First-principles data

[r²SCAN] Au3Cd3In4 [Im-3m], ISPIN = 1: rigidity modulus = 27.5 GPa, E-modulus = 73.2 GPa
[HSE06] Bi23MoAs8Te23Se [P1]: calculated band gap = 0.3 eV